Simulation summary

1. SrYLuF8 in C2: DD-PBE0 median photon energy of the optical transitions 18.03 eV
2. CaIr2Zn4 in I4/mmm, neutral calcium vacancy, 28-atom simulation cell: r2SCAN meta-GGA D(E) averaged from about 0.4 eV below to about 0.4 eV above E_F 0.512 states/eV per atom
3. AmO2 in Fm-3m, neutral Am vacancy, 24-atom cell: DFT (PBEsol) (remark: doubtful) D(E) averaged from about 0.4 eV below to about 0.4 eV above E_F 0.743 states/eV per atom, electron spin polarization in an energy window around E_F 100 %
4. Mg5RhAg in P4/mmm, neutral native silver interstitial, 28-atom cell, μ_i = μ_i(pure element): optB88-vdW (remark: doubtful: it includes the strain energy of another functional's geometry) E_f -0.58 eV
5. Ca2CuO3 (dicalcium cuprate) in Immm, substitutional phosphorus impurity at the oxygen site (next to 2 Cu), 1 out of 15: DFT (PBEsol) substitution energy E_sub 5.71 eV
6. LiLa2CuO2S2 in P-4m2, neutral La vacancy, 32-atom cell: DFT (PBEsol) (remark: doubtful) total magnetization of the cell 0.103 μB, largest local spin magnetic moment μ_spin 0.008 μB
7. L10 NbIr, substitutional rhodium impurity at the niobium site, 6.25% Rh doping: OFR2 D(E) averaged from about 0.4 eV below to about 0.4 eV above E_F 0.753 states/eV per atom
8. Ag5Sn in R32, substitutional lead impurity at the silver site (next to 10 Ag and 2 Sn), 1 out of 20: PET-MAD-S 1.6 (machine-learned potential) substitution energy E_sub 0.51 eV